## Mn2La2O3Te2 (Immm)
PET-OMat-S (machine-learned potential) results
bulk elastic modulus: 66 GPa